Calculated properties

According to r²SCAN, Pd2PtB [Pnma] (slab: large) (remark: +0.91 eV on another face) has a r²SCAN adsorption energy difference ΔE_H* − ΔE_S* of 0.56 eV.

At the r²SCAN level, CaZn₃Al₂Ta₂O₁₂ [Pn-3] shows an average volume per atom of 10.2 Å³/atom.

According to r²SCAN, TeO2F2 [P21/c] has a formation enthalpy of -1.56 eV per atom.

According to r²SCAN, a (411)-oriented surface of TlCu₃Al₄O₁₂ [Im-3] (remark: may be polar) has an E_surf of 1.70 J/m2.